## LiSiBO4 in I-4
r2SCAN+rVV10 results
net spin moment: 0.0 μB per atom

## Na3PtH4 in Pmmm
anisotropic Eliashberg theory in r2SCAN results
anisotropic Eliashberg Tc (r2SCAN): 0.4 K

## cubic antiperovskite La3AlN
r2SCAN results
phonon-limited resistivity at 300 K along the most conductive direction (r2SCAN): 40.87 μΩ·cm
r2SCAN electrical resistivity anisotropy ratio (max/min): 1
ρph(77 K) from Ziman's formula with r2SCAN: 7.16 μΩ·cm
r2SCAN phonon-limited TCR at 300 K: 0.362 % per K
Drude relaxation time at 300 K (r2SCAN): 11.2 fs
Drude plasma frequency calculated with r2SCAN: 3.27 eV

## α-NaVO3
r2SCAN results
clamped-ion dielectric permittivity ε(∞): 3.17
min. optical phonon freq.: 61 cm-1
highest zone-centre phonon wavenumber with the longitudinal-optical (LO) correction: 1027 cm-1
reciprocal effective permittivity for polarons (1/ε∞ − 1/ε0): 0.165

## K2Ge2O5 in Cc, gap: G0W0
G0W0@r2SCAN results
minimum vertical gap from one-shot GW before the excitonic correction: 6.04 eV

## K2Be2O3 in P-1
r2SCAN results
net spin moment: 0.0 μB per atom

## Ca3Pt in Cmcm, species: H2O O2
r2SCAN results
energy released on H2O uptake: 5.95 eV per molecule
gravimetric H2O uptake in the first step: 1.4 %
energy released on O2 uptake: 12.87 eV per molecule
gravimetric O2 uptake in the first step: 2.5 %

## NaZnInTe3 in Cc
r2SCAN results
ρ: 4.63 g/cm³
cohesive energy of the solid: 2.63 eV atom⁻¹

## YBi2Te in Cmcm
rev-vdW-DF2 results
ρ: 8.36 g/cm³
energy relative to competing phases: 91 meV atom⁻¹
density of states at the Fermi level: 0.38 per eV per atom

## NbRu3B in Pm-3m
r2SCAN results
net spin moment: 0.0 μB per atom

## ZrO2 in P21/m
r2SCAN+rVV10 results
energy relative to competing phases: 20 meV atom⁻¹

## Tl2CuIn3S6 in R3m
r2SCAN results
ρ: 6.16 g/cm³
energy relative to competing phases: 37 meV atom⁻¹
cohesive energy of the solid: 3.39 eV atom⁻¹

## In2TeSeCl2 in Cm
r2SCAN+rVV10 results
wavenumber of the lowest optical phonon at the Γ point: 33 cm-1
highest zone-centre phonon wavenumber with the longitudinal-optical (LO) correction: 311 cm-1

## NaAgTe in P4/nmm
r2SCAN+rVV10 results
ρ: 5.72 g/cm³
energy relative to competing phases: -33 meV atom⁻¹
cohesive energy of the solid: 2.91 eV atom⁻¹

## NiCuAl2 in Fm-3m
r2SCAN results
average volume per atom: 12 Å³/atom

## LiAuSe in Fddd
r2SCAN+rVV10 results
static εr: 10